Simulation summary

Task: estimate the LDA (VWN) result for rhombohedral Ti$_3$Mg$_2$ (space group R$\bar{3}$m, rhombohedral) ((0001) in-plane biaxial strain of -2.4%, no out-of-plane cell relaxation).
Answer: N(E) within ~0.2 eV of E$_F$ 1.568 states/eV per atom, spin polarization near E$_F$ 2.78 % and largest on-site spin moment 0.512 Bohr magnetons

Q: What does r²SCAN give for tetragonal SrZn$_3$Si (space group I4mm, tetragonal)?
A: The atomic volume is 19 A^3/atom.